Computed values

gas-phase proton-transfer reaction SiCl(CH3)3 + CH3OH → SiCl(CH3)2(OCH3) + CH4 by CCSD(T)//ωB97X-D3(BJ) → 298 K reaction enthalpy -112.8 kJ mol⁻¹
the gas-phase reaction CH3CH(CH3)NCHCHNH → CH3CHCH3 + NHCHCHN by PBE0-D3(BJ) (remark: not checked against measurements) → ΔH_298K of reaction 309.7 kJ mol⁻¹, molar reaction entropy at 298 K, 1 bar 203 J/(mol K)
gas-phase reaction CoCp2 + NH3 → CoCp(NH2) + CpH by ωB97M-V//PBE0-D3(BJ) (remark: not checked against measurements; unsure, as CCSD(T) disagrees; a ground state's spin is unsure) → ΔH_298K for the reaction 120.1 kJ mol⁻¹, reaction Gibbs energy, ΔrG, at T = 298 K and p = 1 bar 103 kJ mol⁻¹, reaction Gibbs energy, ΔrG, at T = 500 K and p = 1 bar 91 kJ mol⁻¹, reaction Gibbs energy, ΔrG, at T = 700 K and p = 1 bar 78 kJ mol⁻¹
the gas-phase oxidative addition W(CO)5 + CH4 → WH(CH3)(CO)5 by ωB97M-V//ωB97X-D3(BJ) (remark: this method missed its lab check on transition metals' reaction enthalpies) → 298 K reaction enthalpy 27.6 kJ mol⁻¹, ΔG of reaction at 100 °C and 1 bar 74.4 kJ mol⁻¹, ΔG of reaction at 200 °C and 1 bar 86.8 kJ mol⁻¹, ΔG of reaction at 300 °C and 1 bar 98.9 kJ mol⁻¹, ΔG of reaction at 400 °C and 1 bar 110.7 kJ mol⁻¹
the gas-phase reaction Zn(OtBu)2 → Zn(OH)(OtBu) + Me2C=CH2 by r2SCAN-D4//PBE0-D3(BJ) (remark: not checked against measurements) → ΔH_298K for the reaction 63.6 kJ mol⁻¹
gas-phase reaction Ti(NMe2)3(OiPr) → Ti(NMe2)3(OH) + propene by PBE0-D3(BJ) (remark: not checked against measurements) → ΔH_298K for the reaction 81.7 kJ mol⁻¹, ΔS of reaction at T = 298 K and p = 1 bar 187 J/(mol K)
the gas-phase protolysis WF6 + CH3CH(CH3)OH → W(CH3CH(CH3)O)F5 + HF by PW6B95-D3(BJ)//ωB97X-D3(BJ) (remark: the same calculation in ωB97M-V missed its lab check on transition metals' reaction enthalpies) → 298 K reaction enthalpy -31.0 kJ mol⁻¹
gas-phase reaction Zr(tBu)(OMe)3 → ZrH(OMe)3 + Me2C=CH2 by ωB97M(2)//PBE0-D3(BJ) (remark: not checked against measurements) → ΔH_298K for the reaction 93.1 kJ mol⁻¹
gas-phase ligand-exchange reaction SnCl4 + BH3 → SnHCl3 + BH2Cl by PBE0-D3(BJ)//ωB97X-D3(BJ) (remark: not checked against measurements) → 298 K reaction enthalpy -34.0 kJ mol⁻¹
the gas-phase reaction MoCp2H2 + NH3 → MoCp2H(NH2) + H2 by PBE0-D3(BJ) (remark: not checked against measurements) → ΔH_298K for the reaction 81.0 kJ mol⁻¹, ΔS of reaction at T = 298 K and p = 1 bar -22 J/(mol K)
gas-phase reaction Ge(nPr)4 → GeH(nPr)3 + propene by CCSD(T)//PBE0-D3(BJ) (remark: not checked against measurements) → ΔH_298K for the reaction 107.2 kJ mol⁻¹
gas-phase reaction Si(nPr)Cl3 + H2O → SiCl3(OH) + C3H8 by ωB97M(2)//PBE0-D3(BJ) → ΔH_298K for the reaction -86.0 kJ mol⁻¹
gas-phase reaction Ru(acac)2(CO)2 → Ru(acac)(CO)2 + acac, acac: acetylacetonate by rev-vdW-DF2//PBE0-D3(BJ) (remark: not checked against measurements) → ΔH_298K of reaction 331.8 kJ mol⁻¹
gas-phase reaction Al(CH3CH(CH2)CH3)2Cl → Al(CH3CH(CH2)CH3)(CH3CHCH2)Cl + CH3 by RPBE//PBE0-D3(BJ) (remark: not checked against measurements) → ΔH_298K of reaction 273.5 kJ mol⁻¹
the gas-phase protolysis MoO2Cl2 + CH3OH → MoO2(CH3O)Cl + HCl by PW6B95-D3(BJ)//ωB97X-D3(BJ) (remark: the same calculation in ωB97M-V missed its lab check on transition metals' reaction enthalpies) → 298 K reaction enthalpy 5.6 kJ mol⁻¹
the gas-phase reaction CH2C(NH2)NH2 → CH2CNH2 + NH2 by rev-vdW-DF2//PBE0-D3(BJ) (remark: not checked against measurements) → ΔH_298K of reaction 419.0 kJ mol⁻¹
the gas-phase protolysis GeH4 + N2H4 → GeH3NHNH2 + H2 by ωB97M-V//ωB97X-D3(BJ) → 298 K reaction enthalpy 12.7 kJ mol⁻¹, ΔG of reaction at 100 °C and 1 bar 17.6 kJ mol⁻¹, ΔG of reaction at 200 °C and 1 bar 18.3 kJ mol⁻¹, ΔG of reaction at 300 °C and 1 bar 18.6 kJ mol⁻¹, ΔG of reaction at 400 °C and 1 bar 18.5 kJ mol⁻¹
gas-phase reaction Nb((CH3)3CN)(N(CH3)2)3 → Nb((CH3)3CN)(CH3NCH2)(N(CH3)2) + HN(CH3)2 by ωB97M(2)//PBE0-D3(BJ) (remark: not checked against measurements) → ΔH_298K of reaction 232.0 kJ mol⁻¹
gas-phase abstraction reaction of O atoms with SiH(CH3)3 to give Si(CH3)3 and OH by CCSD(T)//ωB97X-D3(BJ) → 298 K reaction enthalpy -29.5 kJ mol⁻¹
the gas-phase reaction Al(C2H5)Br2 → AlHBr2 + C2H4 by CCSD(T)//PBE0-D3(BJ) (remark: the same calculation in ωB97M-V missed its lab check) → ΔH_298K of reaction 125.4 kJ mol⁻¹
gas-phase reaction SiH3CH2CHCH2 → CH2CHCH2 + SiH3 by CCSD(T)//PBE0-D3(BJ) (remark: the program warned about an electronic state) → ΔH_298K of reaction 300.6 kJ mol⁻¹
gas-phase reaction MoCpMe(CO)3 + NH3 → MoCp(NH2)(CO)3 + CH4 by PBE0-D3(BJ) (remark: not checked against measurements) → ΔH_298K for the reaction -3.3 kJ mol⁻¹, ΔS of reaction at T = 298 K and p = 1 bar -7 J/(mol K)
gas-phase reaction Hf(OiPr)4 → Hf(OH)(OiPr)3 + propene by ωB97M(2)//PBE0-D3(BJ) (remark: not checked against measurements) → ΔH_298K for the reaction 71.7 kJ mol⁻¹
the gas-phase reaction AlH2I → AlH2 + I by r2SCAN+rVV10//PBE0-D3(BJ) (remark: not checked against measurements) → ΔH_298K of reaction 343.1 kJ mol⁻¹